Formula; Symmetry; Case; Functional; Solution enthalpy ΔH_sol of copper [eV]; ΔH_sol(Cu) at saturation [eV]; Change in supercell volume due to one Cu atom [Å³]; Heat of solution at saturation minus that from the element [eV]
Ta3W4; No. 139; dilute Cu impurity; DFT (r2SCAN); 1.47; 1.47; -2.0; 0.00